Formula; Symmetry; Theory; Result
C26H20N2O4S4; No. 2; r2SCAN+rVV10; "m_e* at 15° from b 1.5 m0; conduction-band effective mass 15° off the bc-plane normal 7.4 m0"
C11H8N2; No. 9; r2SCAN+rVV10; "electron effective mass along [010] 3.5 m0; effective electron mass at 7° to the a direction 8.0 m0; m_e* at 7° from the ab-plane normal 22 m0"
Au2SCl2; P-1; r2SCAN+rVV10; "effective electron mass at 18° to the [1−11] direction 0.32 m0; effective electron mass at 2° to the [1−1−1] direction 1.1 m0; effective electron mass at 31° to the [110] direction 1.5 m0"
NpNa5Te4; No. 71; r2SCAN+rVV10; "electron effective mass along [010] 17 m0; effective electron mass in the a direction 36 m0"
MnBa2Si2O7; No. 136; r2SCAN+U; "electron eff. mass (ab plane) 0.47 m0; electron effective mass along the c axis 0.60 m0"
NaRbTeCl6; No. 149; r2SCAN+rVV10; "electron eff. mass (ab plane) 2.7 m0; electron effective mass along the c axis 1.4 m0"
C12H18S6; No. 148; r2SCAN+rVV10; "electron eff. mass (ab plane) 6.8 m0; electron effective mass along the c axis 5.4 m0"
double perovskite MnNiTb2O6; -; r2SCAN+U; "electron effective mass along [010] 1.9 m0; effective mass of electrons along the ab-plane normal 2.0 m0; effective electron mass in the a direction 3.9 m0"
Tl3RbBr6; No. 14; r2SCAN+rVV10; "conduction-band effective mass 5° off the bc-plane normal 6.4 m0; electron effective mass along [010] 6.7 m0; conduction-band effective mass at 5° from the c axis 6.9 m0"
NiBrCl; No. 31; r2SCAN+U+rVV10; "effective electron mass in the a direction 2.5 m0; electron effective mass along [010] 3.7 m0"
InFeO2Cl2; No. 25; r2SCAN+U+rVV10; "effective electron mass in the a direction 3.4 m0; electron effective mass along [010] 12 m0"
Ba5IrBr5; C2/m; r2SCAN+rVV10; "m_e* at 11° from the ab-plane normal 1.8 m0; effective electron mass at 11° to the a direction 4.0 m0; electron effective mass along [010] 4.6 m0"
Pu3PaNa3Se8; No. 166; r2SCAN+rVV10; electron eff. mass (ab plane) 23 m0
HgBiYO4; No. 12; r2SCAN; "electron effective mass along [010] 0.93 m0; effective electron mass at 4° to the a direction 1.5 m0; m_e* at 4° from the ab-plane normal 3.9 m0"
MoLuRa2O6; No. 71; r2SCAN+U; "electron effective mass along [010] 0.63 m0; effective electron mass in the a direction 0.68 m0; electron effective mass along the c axis 5.5 m0"
Ag2K3HP4O14; No. 2; r2SCAN; effective electron mass in the a direction 1.1 m0